Calculated properties

Au2In2BiSb [R3m] by r²SCAN-L -> atomic volume 26.4 Å³ per atom
ZnAl₂SiN₄ [No. 121], at the lattice parameters of ZnAl₂GeN₄ by DD-RSH-CAM -> theoretical minimum vertical band gap 5.610 eV